r2SCAN+rVV10 run on FrLiCdS₂ (space group I4̄m2) finished: nearest neighbours (Cd–S) = 2.54 Å, nearest neighbours (Li–S) = 2.54 Å, nearest neighbours (Fr–S) = 3.72 Å
DFT-r2SCAN run on NbMoB2 (space group Amm2) finished: nearest neighbours (B–B) = 1.86 Å, nearest neighbours (Mo–B) = 2.36 Å, nearest neighbours (Nb–B) = 2.37 Å
r2SCAN+rVV10 run on Ac3As2Se (space group Immm) finished: nearest neighbours (Ac–As) = 3.15 Å, nearest neighbours (Ac–Se) = 3.18 Å
r2SCAN+rVV10 run on CaLa₂Se₄ (space group Cmcm) finished: nearest neighbours (Ca–Se) = 2.90 Å, nearest neighbours (La–Se) = 2.92 Å